Task: estimate the DFT-r2SCAN result for the (101) facet of Be2Sc2CO3 (P21) (remark: may be polar).
Answer: surface energy γ 1.42 J m⁻²

Q: What does r2SCAN+rVV10 give for the (0001) facet of TlNdTe2 (R-3m) (another termination) (remark: may be polar)?
A: The surface energy γ is 0.69 J m⁻².

Task: estimate the DFT-r2SCAN result for the (112) surface of Ti2NiB3 (Pmmm) (no spin).
Answer: surface energy γ 2.98 J m⁻²

Task: estimate the DFT-r2SCAN result for the (101) facet of Mn2Pd6B (P4/mmm).
Answer: surface energy γ 1.62 J m⁻²

Q: What does DFT-r2SCAN give for the (111) facet of Ti2MnCo (Fm-3m)?
A: The surface energy γ is 2.29 J m⁻².

Q: What does r2SCAN+rVV10 give for the (010) facet of VSe5 (Cmcm)?
A: The surface energy γ is 0.15 J m⁻².

Q: What does DFT-r2SCAN give for the (011) surface of V3CoNi2Si3 (Pnma)?
A: The surface energy γ is 2.50 J m⁻².

Task: estimate the DFT-r2SCAN result for the (0001) facet of Ti11CrAl6N6 (P31m).
Answer: surface energy γ 2.13 J m⁻²

Q: What does DFT-r2SCAN give for the (111) facet of Mn2CoGa (P4/mmm)?
A: The surface energy γ is 1.77 J m⁻².

Q: What does DFT-r2SCAN give for the (101) facet of ZrMn2Fe6 (I41/amd)?
A: The surface energy γ is 2.09 J m⁻².

Task: estimate the DFT-r2SCAN result for the (101) facet of HfCuSi (Pnma).
Answer: surface energy γ 2.10 J m⁻²

Task: estimate the DFT-r2SCAN result for the (01-12) facet of LiCuMnSe2 (P3m1).
Answer: surface energy γ 0.37 J m⁻²

Q: What does r2SCAN+rVV10 give for the (1-11) surface of Cs10CrAs14O4I2 (P1) (no spin) (remark: perhaps lowered by a distortion)?
A: The surface energy γ is 0.19 J m⁻².

Q: What does DFT-r2SCAN give for the (02-21) surface of Mn4Fe3Se8 (P-3m1)?
A: The surface energy γ is 0.34 J m⁻².

Q: What does DFT-r2SCAN give for the (12-30) facet of Nb9PdAs7 (P-6) (remark: perhaps lowered by a distortion)?
A: The surface energy γ is 1.91 J m⁻².

Q: What does r2SCAN+U+rVV10 give for the (001) surface of CdMnGeO4 (P4122)?
A: The surface energy γ is 1.10 J m⁻².